compound, space group, system, method, remark, result
single Cs atom on suspended graphene with a hexavacancy (one C6 ring missing) whose 6 rim atoms are each saturated with one H, -, at the transition state for passing through, r²SCAN+rVV10, -, sheet distortion energy (E_dist) 2.17 eV
amorphous Al2O3 with 7.2 OH per nm², -, "reaction O-H* + BuCN → O-(BuCN·H)* (BuCN = pentanenitrile), 1.11 nm² cell", r²SCAN+rVV10, one patch of a glass that a learned potential made; the slab has a lower form, final-state (FS) bond length of the new H–N bond 1.02 Å; final-state (FS) bond length of the new C–O bond 1.41 Å
rutile SnO2, P42/mnm, "vacancy of Sn, charge -3, spin 1/2, about C1 symmetry, nucleus: Sn with 6 O at 1.93 to 2.12 Å, 2.1 Å from the atom with the most spin", DD-PBE0 on HSE06 geometries, -, ∫(ρ↑ − ρ↓) dV over the atom's Voronoi cell -0.005 electrons
perovskite superlattice with SrTiO₃ and BaTiO₃ layered parallel to the (111) plane, -, "2 and 2 cation planes in turn, stress-free, space group Cm, pseudocubic axes a ≤ b ≤ c", PBEsol on r²SCAN+rVV10 geometries, this method missed its lab check, ε_∞ along a 6.15; high-frequency dielectric constant along b 6.12; ε_∞ along c 6.07